Calculated properties

## Au₂(SeO₃)₂(SeO₄) (Cmc2₁, no. 36), scheme: MBD-FI, parts: layers
HSE06+MBD-FI (on r2SCAN+rVV10's structures) results
HSE06+MBD-FI exfoliation energy: 25.3 meV/Å^2